Formula	Space group	System	Functional	Remark	Result
PbV4O9	P4/n, no. 85	temperature: 300	Boltzmann equation in r2SCAN+U	without scattering by spins	r2SCAN+U BTE lattice thermal conductivity κ_lat at room temperature, averaged over x, y and z 4.21 W/(m·K); lowest directional κ_L at room temperature (r²SCAN+U) 2.19 W/(m·K); κ_L,max/κ_L,min (r2SCAN+U, 300 K) 2.4
NaVO2	R-3m, no. 166	temperature: 300	Boltzmann equation in r2SCAN+U	without scattering by spins	r2SCAN+U BTE lattice thermal conductivity κ_lat at room temperature, averaged over x, y and z 11.94 W/(m·K); lowest directional κ_L at room temperature (r²SCAN+U) 7.63 W/(m·K); κ_L,max/κ_L,min (r2SCAN+U, 300 K) 1.9
NiTa2O6	P42/mnm	-	Boltzmann equation in r2SCAN+U	without scattering by spins	r2SCAN+U BTE lattice thermal conductivity κ_lat at room temperature, averaged over x, y and z 6.73 W/(m·K); r2SCAN+U direction-averaged lattice thermal conductivity κ_L for 20 nm grains at room temperature 3.4 W/(m·K)
LiWOF4	P4/n	temperature: 300	Boltzmann equation in r2SCAN+U	without scattering by spins	r2SCAN+U BTE lattice thermal conductivity κ_lat at room temperature, averaged over x, y and z 2.29 W/(m·K); lowest directional κ_L at room temperature (r²SCAN+U) 1.32 W/(m·K); κ_L,max/κ_L,min (r2SCAN+U, 300 K) 3.2
Cs2InHfV3O12	P2_13, no. 198	temperature: 300	Boltzmann equation in r2SCAN+U	-	r2SCAN+U BTE lattice thermal conductivity κ_lat at room temperature, averaged over x, y and z 1.07 W/(m·K); minimum over directions of the lattice thermal conductivity κ_l at room temperature from Boltzmann transport using r2SCAN with a Hubbard U correction 1.07 W/(m·K); r2SCAN+U Boltzmann-transport phonon thermal conductivity anisotropy factor (highest/lowest direction) at room temperature 1.00; average frequency-normalised phonon broadening at room temperature at the r2SCAN+U level 4.5 %
Fe3O2F4	P4_2/mnm, no. 136	temperature: 300, grain: 50	Boltzmann equation in r2SCAN+U	without scattering by spins	r2SCAN+U BTE lattice thermal conductivity κ_lat at room temperature, averaged over x, y and z 9.09 W/(m·K); minimum over directions of the lattice thermal conductivity κ_l at room temperature from Boltzmann transport using r2SCAN with a Hubbard U correction 8.80 W/(m·K); r2SCAN+U Boltzmann-transport phonon thermal conductivity anisotropy factor (highest/lowest direction) at room temperature 1.05; r2SCAN+U direction-averaged lattice thermal conductivity κ_L for 50 nm grains at room temperature 5.8 W/(m·K)
dinickel trioxide (Ni2O3)	P2/m, no. 10	temperature: 300	Boltzmann equation in r2SCAN+U	without scattering by spins	r2SCAN+U BTE lattice thermal conductivity κ_lat at room temperature, averaged over x, y and z 20.71 W/(m·K); lowest directional κ_L at room temperature (r²SCAN+U) 6.60 W/(m·K); κ_L,max/κ_L,min (r2SCAN+U, 300 K) 6.4
PbCoSiO4	P6_3, no. 173	temperature: 300	Boltzmann equation in r2SCAN+U	without scattering by spins	r2SCAN+U BTE lattice thermal conductivity κ_lat at room temperature, averaged over x, y and z 1.09 W/(m·K); minimum over directions of the lattice thermal conductivity κ_l at room temperature from Boltzmann transport using r2SCAN with a Hubbard U correction 1.02 W/(m·K); r2SCAN+U Boltzmann-transport phonon thermal conductivity anisotropy factor (highest/lowest direction) at room temperature 1.10
delafossite silver iron oxide	R-3m, no. 166	temperature: 300, grain: 50	Boltzmann equation in r2SCAN+U	without scattering by spins	r2SCAN+U BTE lattice thermal conductivity κ_lat at room temperature, averaged over x, y and z 20.24 W/(m·K); minimum over directions of the lattice thermal conductivity κ_l at room temperature from Boltzmann transport using r2SCAN with a Hubbard U correction 17.09 W/(m·K); r2SCAN+U Boltzmann-transport phonon thermal conductivity anisotropy factor (highest/lowest direction) at room temperature 1.55; r2SCAN+U direction-averaged lattice thermal conductivity κ_L for 50 nm grains at room temperature 10.5 W/(m·K)
KCoO2	R-3m, no. 166	temperature: 300, grain: 20	Boltzmann equation in r2SCAN+U	-	r2SCAN+U BTE lattice thermal conductivity κ_lat at room temperature, averaged over x, y and z 32.80 W/(m·K); minimum over directions of the lattice thermal conductivity κ_l at room temperature from Boltzmann transport using r2SCAN with a Hubbard U correction 16.01 W/(m·K); r2SCAN+U Boltzmann-transport phonon thermal conductivity anisotropy factor (highest/lowest direction) at room temperature 2.57; mean phonon Γ/ω at room temperature (r2SCAN+U BTE) 0.60 %; proportion of κ_lat due to intermode phonon tunnelling at room temperature (Boltzmann transport, r²SCAN+U) 0.00 %; r2SCAN+U direction-averaged lattice thermal conductivity κ_L for 20 nm grains at room temperature 13.0 W/(m·K)
Ni3MnO4	Pm-3m, no. 221	temperature: 300, grain: 20	Boltzmann equation in r2SCAN+U	without scattering by spins	r2SCAN+U BTE lattice thermal conductivity κ_lat at room temperature, averaged over x, y and z 27.77 W/(m·K); minimum over directions of the lattice thermal conductivity κ_l at room temperature from Boltzmann transport using r2SCAN with a Hubbard U correction 27.77 W/(m·K); r2SCAN+U Boltzmann-transport phonon thermal conductivity anisotropy factor (highest/lowest direction) at room temperature 1.00; r2SCAN+U direction-averaged lattice thermal conductivity κ_L for 20 nm grains at room temperature 7.3 W/(m·K)
TiTa3O6	R-3	temperature: 300, grain: 50	Boltzmann equation in r2SCAN+U	-	r2SCAN+U BTE lattice thermal conductivity κ_lat at room temperature, averaged over x, y and z 11.66 W/(m·K); minimum over directions of the lattice thermal conductivity κ_l at room temperature from Boltzmann transport using r2SCAN with a Hubbard U correction 10.74 W/(m·K); r2SCAN+U Boltzmann-transport phonon thermal conductivity anisotropy factor (highest/lowest direction) at room temperature 1.26; mean phonon Γ/ω at room temperature (r2SCAN+U BTE) 1.02 %; proportion of κ_lat due to intermode phonon tunnelling at room temperature (Boltzmann transport, r²SCAN+U) 1.75 %; r2SCAN+U direction-averaged lattice thermal conductivity κ_L for 50 nm grains at room temperature 3.8 W/(m·K)
WMo(BO3)2	R-3	temperature: 300, grain: 20	Boltzmann equation in r2SCAN+U	without scattering by spins	r2SCAN+U BTE lattice thermal conductivity κ_lat at room temperature, averaged over x, y and z 29.72 W/(m·K); minimum over directions of the lattice thermal conductivity κ_l at room temperature from Boltzmann transport using r2SCAN with a Hubbard U correction 25.39 W/(m·K); r2SCAN+U Boltzmann-transport phonon thermal conductivity anisotropy factor (highest/lowest direction) at room temperature 1.26; r2SCAN+U direction-averaged lattice thermal conductivity κ_L for 20 nm grains at room temperature 6.8 W/(m·K)
vanadium(III) oxyfluoride (VOF)	P2_1/m, no. 11	temperature: 300	Boltzmann equation in r2SCAN+U	without scattering by spins	r2SCAN+U BTE lattice thermal conductivity κ_lat at room temperature, averaged over x, y and z 15.99 W/(m·K); lowest directional κ_L at room temperature (r²SCAN+U) 9.40 W/(m·K); κ_L,max/κ_L,min (r2SCAN+U, 300 K) 3.1
KCu3O4	P4/mmm, no. 123	temperature: 300	Boltzmann equation in r2SCAN+U	without scattering by spins	r2SCAN+U BTE lattice thermal conductivity κ_lat at room temperature, averaged over x, y and z 4.34 W/(m·K); lowest directional κ_L at room temperature (r²SCAN+U) 0.99 W/(m·K); κ_L,max/κ_L,min (r2SCAN+U, 300 K) 6.1
NaFePtO4	P2/m	temperature: 300	Boltzmann equation in r2SCAN+U	without scattering by spins	r2SCAN+U BTE lattice thermal conductivity κ_lat at room temperature, averaged over x, y and z 12.17 W/(m·K); lowest directional κ_L at room temperature (r²SCAN+U) 2.35 W/(m·K); κ_L,max/κ_L,min (r2SCAN+U, 300 K) 9.9
Fe3Ge2O8	Pnnm, no. 58	temperature: 300	Boltzmann equation in r2SCAN+U	without scattering by spins	r2SCAN+U BTE lattice thermal conductivity κ_lat at room temperature, averaged over x, y and z 8.05 W/(m·K); lowest directional κ_L at room temperature (r²SCAN+U) 3.51 W/(m·K); κ_L,max/κ_L,min (r2SCAN+U, 300 K) 4.8
NaAgCu2O4	C2/m, no. 12	temperature: 300	Boltzmann equation in r2SCAN+U	-	r2SCAN+U BTE lattice thermal conductivity κ_lat at room temperature, averaged over x, y and z 10.81 W/(m·K); lowest directional κ_L at room temperature (r²SCAN+U) 2.18 W/(m·K); κ_L,max/κ_L,min (r2SCAN+U, 300 K) 12.4; average frequency-normalised phonon broadening at room temperature at the r2SCAN+U level 2.2 %; proportion of κ_lat due to intermode phonon tunnelling at room temperature (Boltzmann transport, r²SCAN+U) 2.41 %
NiAu2O4	I4/mmm	temperature: 300, grain: 50	Boltzmann equation in r2SCAN+U	-	r2SCAN+U BTE lattice thermal conductivity κ_lat at room temperature, averaged over x, y and z 30.91 W/(m·K); minimum over directions of the lattice thermal conductivity κ_l at room temperature from Boltzmann transport using r2SCAN with a Hubbard U correction 24.97 W/(m·K); r2SCAN+U Boltzmann-transport phonon thermal conductivity anisotropy factor (highest/lowest direction) at room temperature 1.36; mean phonon Γ/ω at room temperature (r2SCAN+U BTE) 0.40 %; proportion of κ_lat due to intermode phonon tunnelling at room temperature (Boltzmann transport, r²SCAN+U) 1.00 %; r2SCAN+U direction-averaged lattice thermal conductivity κ_L for 50 nm grains at room temperature 9.7 W/(m·K)
KCuO2	Cmcm	temperature: 300	Boltzmann equation in r2SCAN+U	-	r2SCAN+U BTE lattice thermal conductivity κ_lat at room temperature, averaged over x, y and z 6.26 W/(m·K); lowest directional κ_L at room temperature (r²SCAN+U) 2.09 W/(m·K); κ_L,max/κ_L,min (r2SCAN+U, 300 K) 6.4; average frequency-normalised phonon broadening at room temperature at the r2SCAN+U level 2.5 %; proportion of κ_lat due to intermode phonon tunnelling at room temperature (Boltzmann transport, r²SCAN+U) 4.10 %